| Formula | Space group | Functional | Energy of formation [eV/atom] |
|---|---|---|---|
| Sc6Mg5Ge | Cmmm, no. 65 | r2SCAN | -0.17 |
| wattersite (Hg5CrO6) | - | r2SCAN+U | -0.86 |